crystal; symmetry; system; functional; remark; result
Al2O3/GaN(0001) stack; -; "Ga atom (bonded to 2 N at 1.97 to 2.00 Å, 1 O at 2.19 Å and 1 Al at 2.52 Å; 2.1 Å from the defect's centre; 0.6 Å into the GaN from the interface at the Ga face (0001) of GaN) at an N vacancy (charge +1; 1.5 Å into the GaN from the interface at the Ga face (0001) of GaN) in a stack"; PBEsol ΔSCF on HSE06 geometries; "atoms' shifts narrowly missed their lab check; one small model of the interface; the glass has partly ordered; includes a wider rearrangement of the stack; atoms move off their sites"; "core-level Ga 2p binding-energy shift (relative to the same atom without the defect) 0.17 eV; initial-state part of the Ga 2p shift (relative to the same atom without the defect) 0.47 eV; final-state (screening) part of the Ga 2p shift (relative to the same atom without the defect) -0.30 eV"
non-crystalline InGaZnO4 formed by cooling at 3 kelvin per picosecond; -; "Ga atom (neighbours O at 1.77, 1.78 and 1.78 Å; nearest metal Ga at 3.05 Å; 2.4 Å from the defect) at an O vacancy (charge +2; the missing O was bonded to 1 In, 1 Ga and 1 Zn; nearest metals In at 2.1 Å, Ga at 2.4 Å, Zn at 2.7 Å, Ga at 3.6 Å and Ga at 3.7 Å)"; LAK ΔSCF on r2SCAN geometries; "not checked against measurements; a learned potential made the glass; includes a lasting rearrangement of the glass; without the cell's charged background, about 0.2 eV higher per unit of positive charge"; core-level Ga 2p binding-energy shift (relative to its element's mean in the defect-free film) 1.53 eV
a-InGaZnO (In:Ga:Zn = 2:1:1); -; "Ga atom (with a share of the trapped electrons; neighbours O at 1.85, 1.90 and 1.94 Å; nearest metal In at 2.61 Å; 1.68 Å from the defect) at an O vacancy (charge 0; the missing O was bonded to 1 In and 2 Ga; nearest metals In at 1.6 Å, Ga at 1.7 Å, Ga at 2.2 Å, Zn at 3.4 Å and Zn at 3.5 Å)"; HSE06 ΔSCF on r2SCAN geometries; "not checked against measurements; a learned potential made the glass"; core-level Ga 2p binding-energy shift (relative to its element's mean in the defect-free film) -0.81 eV
amorphous In-Ga oxide (In:Ga = 2:1); -; "Ga atom (neighbours O at 1.83, 1.85 and 1.90 Å; H at 1.57 Å; nearest metal Ga at 3.04 Å; 1.57 Å from the defect) at an O vacancy holding one H (charge -1; as H on metal; the missing O was bonded to 2 In and 2 Ga; nearest metals In at 1.9 Å, Ga at 1.9 Å, Ga at 2.1 Å, In at 2.6 Å and Ga at 3.5 Å)"; r2SCAN ΔSCF; "not checked against measurements; a learned potential made the glass; metals trap two of the electrons, and in HSE06 such forms are almost never as stable as charge +1; without the cell's charged background, about 0.2 eV higher per unit of positive charge"; core-level Ga 2p binding-energy shift (relative to its element's mean in the defect-free film) 0.17 eV
amorphous indium gallium oxide with an atomic In:Ga ratio of 1:1; -; "Ga atom (neighbours O at 1.88, 1.91, 1.98 and 1.99 Å; H at 1.69 Å; nearest metal Ga at 2.89 Å; 1.69 Å from the defect) at an O vacancy with one H 4.3 Å away (charge -1; as H on metal; the missing O was bonded to 1 In and 2 Ga; the metals nearest to the vacant site are Ga at 1.6 Å, Ga at 1.7 Å, In at 1.8 Å, Ga at 2.7 Å and Ga at 4.2 Å)"; LAK ΔSCF on r2SCAN geometries; "not checked against measurements; a learned potential made the glass; metals trap two of the electrons, and in HSE06 such forms are almost never as stable as charge +1; without the cell's charged background, about 0.2 eV higher per unit of positive charge"; core-level Ga 2p binding-energy shift (relative to its element's mean in the defect-free film) -0.06 eV
SiO2 on the polar planes of GaN; -; "Ga atom (bonded to 1 H at 1.54 Å and 3 N at 1.96 to 2.01 Å; bonded to the added H; 0.6 Å into the GaN from the interface at the Ga face (0001) of GaN) at an O vacancy with added H (charge -1; 0.9 Å into the amorphous SiO2 from the interface at the Ga face (0001) of GaN) in a stack"; r2SCAN ΔSCF on HSE06 geometries; "atoms' shifts narrowly missed their lab check; one small model of the interface; atoms move off their sites"; core-level Ga 2p binding-energy shift (relative to the same atom without the defect) -1.57 eV
Ga2O3 (amorphous); -; "Ga atom (with a share of the trapped electrons; neighbours O at 1.94, 1.94, 1.96 and 2.10 Å; nearest metal Ga at 2.40 Å; 1.88 Å from the defect) at an O vacancy holding one H (charge -1; as H on metal; the missing O was bonded to 3 Ga; nearest metals Ga at 1.6 Å, Ga at 1.9 Å, Ga at 2.1 Å, Ga at 3.2 Å and Ga at 3.4 Å)"; LAK ΔSCF on r2SCAN geometries; "not checked against measurements; a learned potential made the glass; metals trap two of the electrons; without the cell's charged background, about 0.2 eV higher per unit of positive charge"; core-level Ga 2p binding-energy shift (relative to its element's mean in the defect-free film) -0.25 eV
rock salt MgO; -; gallium dopant on a magnesium site neighboring a magnesium-site vacancy (Ga(Mg)–V(Mg)), charge -1, atom: Ga with 6 O at 1.96 to 2.14 Å, part of the defect; r2SCAN ΔSCF; such values missed their lab check, which had only other elements; "core-level Ga 2p binding-energy shift (relative to Ga on Mg's site at charge +1) -0.83 eV; initial-state part of the Ga 2p shift (relative to Ga on Mg's site at charge +1) -0.83 eV; final-state (screening) part of the Ga 2p shift (relative to Ga on Mg's site at charge +1) 0.00 eV"
a-InGaZnO (In:Ga:Zn = 1:4:1); -; "Ga atom (with a share of the trapped electrons; neighbours O at 1.88, 1.89 and 1.93 Å; nearest metal Ga at 2.60 Å; 1.42 Å from the defect) at an O vacancy (charge 0; the missing O was bonded to 3 Ga; nearest metals Ga at 1.4 Å, Ga at 1.7 Å, Ga at 2.4 Å, Ga at 3.5 Å and In at 3.6 Å)"; LAK ΔSCF on r2SCAN geometries; "not checked against measurements; a learned potential made the glass"; core-level Ga 2p binding-energy shift (relative to its element's mean in the defect-free film) -0.49 eV
epitaxial Al0.25Ga0.75N constrained to the in-plane lattice of its GaN(0001) substrate; -; "Ga atom (bonded to 4 N at 1.94 to 1.96 Å; 3.4 Å from the defect's centre; 1.6 Å into the GaN from the interface at the N face (000-1) of GaN) at interstitial H (charge +1; 2.8 Å into the GaN from the interface at the N face (000-1) of GaN) in a stack"; PBEsol ΔSCF on HSE06 geometries; "atoms' shifts narrowly missed their lab check; one small model of the interface; the alloy is an ordered stand-in"; "core-level Ga 2p binding-energy shift (relative to the mean line inside the GaN without the defect) 0.31 eV; initial-state part of the Ga 2p shift (relative to the mean line inside the GaN without the defect) 0.29 eV; final-state (screening) part of the Ga 2p shift (relative to the mean line inside the GaN without the defect) 0.02 eV"
3C-GaP; -; gallium–phosphorus divacancy (V(Ga)–V(P)), charge -2, atom: Ga with 3 P at 2.41 to 2.49 Å and 1 Ga at 2.96 Å, 2.0 Å from the defect; PBEsol ΔSCF on r2SCAN geometries; "such values missed their lab check, which had only other elements; one k-point can split like atoms by about 0.3 eV"; core-level Ga 2p binding-energy shift (relative to the perfect crystal) -0.65 eV
HfZrO4; #7; gallium dopant on a hafnium site neighboring a strontium dopant on a hafnium site (Ga(Hf)–Sr(Hf)), polar orthorhombic phase, Hf and Zr in alternate (001) planes, charge -3, atom: Ga with 5 O at 1.89 to 2.28 Å, part of the defect; r2SCAN ΔSCF; such values missed their lab check, which had only other elements; "core-level Ga 2p binding-energy shift (relative to Ga on Hf's site at charge -1) -0.25 eV; initial-state part of the Ga 2p shift (relative to Ga on Hf's site at charge -1) -0.23 eV; final-state (screening) part of the Ga 2p shift (relative to Ga on Hf's site at charge -1) -0.02 eV"
amorphous SiO2 film on amorphous InGaZnO4; -; "Ga atom (bonded to 5 O at 1.80 to 2.19 Å; 4.1 Å from the defect's centre; 0.9 Å into the amorphous InGaZnO4 from the interface) at C on O's site with added H (charge +7; 4.5 Å into the amorphous InGaZnO4 from the interface) in a stack"; PBEsol ΔSCF on HSE06 geometries; "atoms' shifts narrowly missed their lab check; one small model of the interface; includes a wider rearrangement of the stack; an unsure alignment; atoms move off their sites"; "core-level Ga 2p binding-energy shift (relative to the same atom without the defect) 1.28 eV; initial-state part of the Ga 2p shift (relative to the same atom without the defect) 1.15 eV; final-state (screening) part of the Ga 2p shift (relative to the same atom without the defect) 0.13 eV"
amorphous indium gallium oxide with an atomic In:Ga ratio of 1:5; -; "Ga atom (with a share of the trapped electrons; neighbours O at 1.80, 1.92 and 2.10 Å; nearest metal Ga at 2.45 Å; 1.82 Å from the defect) at an O vacancy holding one H (charge -1; as H on metal; the missing O was bonded to 1 In and 2 Ga; nearest metals Ga at 1.3 Å, Ga at 1.8 Å, In at 2.4 Å, Ga at 3.1 Å and Ga at 3.6 Å)"; r2SCAN ΔSCF; "not checked against measurements; a learned potential made the glass; the structure isn't a minimum in HSE06; it may ionize in a larger cell; metals trap two of the electrons, and in HSE06 such forms are almost never as stable as charge +1; without the cell's charged background, about 0.2 eV higher per unit of positive charge"; core-level Ga 2p binding-energy shift (relative to its element's mean in the defect-free film) -1.51 eV
amorphous In-Ga-Zn oxide (In:Ga:Zn = 1:1:2); -; "Ga atom (neighbours O at 1.85, 1.85 and 1.85 Å; H at 1.62 Å; nearest metal In at 2.98 Å; 1.62 Å from the defect) at an O vacancy holding one H (charge +1; as H on metal; the missing O was bonded to 2 Ga and 1 Zn; nearest metals Ga at 1.7 Å, Zn at 2.1 Å, Ga at 2.4 Å, Zn at 3.5 Å and Zn at 3.6 Å)"; r2SCAN ΔSCF; "not checked against measurements; a learned potential made the glass; without the cell's charged background, about 0.2 eV higher per unit of positive charge"; core-level Ga 2p binding-energy shift (relative to its element's mean in the defect-free film) 0.48 eV
4H-SiC; -; chlorine dopant on a carbon site neighboring a gallium dopant on a silicon site (Cl(C)–Ga(Si)), 4H polytype, charge +2, on the C site with 4 Si at 1.89 Å and the Si site with 4 C at 1.89 to 1.90 Å, atom: Ga with 3 C at 1.93 Å and 1 Cl at 2.37 Å, part of the defect; PBEsol ΔSCF on r2SCAN geometries; such values missed their lab check, which had only other elements; core-level Ga 2p binding-energy shift (relative to Ga on Si's site at charge -1) 1.97 eV
amorphous Al2O3 on amorphous InGaZnO4; -; "Ga atom (bonded to 4 O at 1.82 to 1.92 Å; 2.3 Å from the defect's centre; 1.2 Å into the amorphous InGaZnO4 from the interface) at an O vacancy with added H and F (charge +2; 0.6 Å into the amorphous InGaZnO4 from the interface) in a stack"; HSE06 ΔSCF; "atoms' shifts narrowly missed their lab check; one small model of the interface; includes a wider rearrangement of the stack; an unsure alignment"; core-level Ga 2p binding-energy shift (relative to the same atom without the defect) 0.56 eV
amorphous gallium zinc oxide with an atomic Ga:Zn ratio of 2:1; -; "Ga atom (neighbours O at 1.90, 1.95, 1.95 and 2.01 Å; H at 1.59 Å; nearest metal Ga at 2.92 Å; 1.59 Å from the defect) at interstitial H (charge -1; as H on metal; nearest metals Ga at 1.6 Å, Zn at 2.5 Å, Zn at 3.0 Å, Zn at 3.1 Å and Zn at 3.2 Å)"; r2SCAN ΔSCF; "not checked against measurements; a learned potential made the glass; usually not the lowest form at this charge; without the cell's charged background, about 0.2 eV higher per unit of positive charge"; core-level Ga 2p binding-energy shift (relative to its element's mean in the defect-free film) -0.79 eV
amorphous In-Ga-Zn oxide (In:Ga:Zn = 1:3:2); -; "Ga atom (neighbours O at 1.89, 1.95, 2.01 and 2.14 Å; H at 1.58 Å; nearest metal Ga at 2.81 Å; 1.58 Å from the defect) at an O vacancy with one H 3.6 Å away (charge -1; as H on metal; the missing O was bonded to 1 Ga and 3 Zn; the metals nearest to the vacant site are Zn at 1.2 Å, Ga at 1.6 Å, Zn at 2.4 Å, Ga at 3.0 Å and Ga at 3.5 Å)"; LAK ΔSCF on r2SCAN geometries; "not checked against measurements; a learned potential made the glass; metals trap two of the electrons, and in HSE06 such forms are almost never as stable as charge +1; without the cell's charged background, about 0.2 eV higher per unit of positive charge"; core-level Ga 2p binding-energy shift (relative to its element's mean in the defect-free film) -0.05 eV
amorphous gallium zinc oxide with an atomic Ga:Zn ratio of 1:2; -; "Ga atom (neighbours O at 1.82, 1.84 and 1.86 Å; H at 1.68 Å; nearest metal Zn at 2.77 Å; 1.68 Å from the defect) at an O vacancy with one H 4.0 Å away (charge -1; as H on metal; the missing O was bonded to 1 Ga and 2 Zn; the metals nearest to the vacant site are Zn at 1.4 Å, Zn at 1.7 Å, Ga at 2.1 Å, Ga at 3.1 Å and Zn at 3.2 Å)"; HSE06 ΔSCF on r2SCAN geometries; "not checked against measurements; a learned potential made the glass; metals trap two of the electrons, and in HSE06 such forms are almost never as stable as charge +1; without the cell's charged background, about 0.2 eV higher per unit of positive charge"; core-level Ga 2p binding-energy shift (relative to its element's mean in the defect-free film) 0.05 eV
amorphous Al2O3 on amorphous In3GaZn2O8; -; "Ga atom (bonded to 5 O at 1.84 to 2.11 Å; 3.0 Å from the defect's centre; at the interface) at an O vacancy with added N (charge +3; spin moment 2 μB; 1.1 Å into the amorphous In3GaZn2O8 from the interface) in a stack"; HSE06 ΔSCF; "atoms' shifts narrowly missed their lab check; one small model of the interface; the mean of any spin-split line; includes a wider rearrangement of the stack; atoms move off their sites"; core-level Ga 2p binding-energy shift (relative to the mean line inside the amorphous In3GaZn2O8 without the defect) 1.20 eV
zinc blende GaAs; #216; tungsten dopant on a gallium site (W(Ga)), charge -1, atom: Ga with 4 As at 2.45 to 2.46 Å, 4.0 Å from the defect; HSE06 ΔSCF on r2SCAN geometries; "such values missed their lab check, which had only other elements; one k-point can split like atoms by about 0.3 eV"; core-level Ga 2p binding-energy shift (relative to the perfect crystal) -0.43 eV
amorphous gallium zinc oxide with an atomic Ga:Zn ratio of 1:5; -; "Ga atom (with a share of the trapped electrons; neighbours O at 1.87, 1.91 and 1.96 Å; nearest metal Zn at 2.48 Å; 4.16 Å from the defect) at interstitial H (charge -1; as a hydroxyl; nearest metals Zn at 2.4 Å, Zn at 2.5 Å, Zn at 2.5 Å, Zn at 2.6 Å and Ga at 2.8 Å)"; LAK ΔSCF on r2SCAN geometries; "not checked against measurements; a learned potential made the glass; metals trap two of the electrons, and in HSE06 such forms are almost never as stable as charge +1; includes a lasting rearrangement of the glass; without the cell's charged background, about 0.2 eV higher per unit of positive charge"; core-level Ga 2p binding-energy shift (relative to its element's mean in the defect-free film) -0.31 eV
amorphous In-Ga-Zn oxide (In:Ga:Zn = 2:3:1); -; "Ga atom (neighbours O at 1.82, 1.89 and 1.91 Å; H at 1.57 Å; nearest metal In at 2.96 Å; 1.57 Å from the defect) at an O vacancy holding one H (charge -1; as H on metal; the missing O was bonded to 2 In, 1 Ga and 1 Zn; nearest metals In at 2.1 Å, Zn at 2.1 Å, Ga at 2.3 Å, In at 2.9 Å and Ga at 3.4 Å)"; r2SCAN ΔSCF; "not checked against measurements; a learned potential made the glass; it may ionize in a larger cell; metals trap two of the electrons, and in HSE06 such forms are almost never as stable as charge +1; without the cell's charged background, about 0.2 eV higher per unit of positive charge"; core-level Ga 2p binding-energy shift (relative to its element's mean in the defect-free film) -0.33 eV